First-principles data

optB86b-vdW gives ZrTeSe in P3m1 an interlayer sliding barrier of 3.66 meV Å⁻².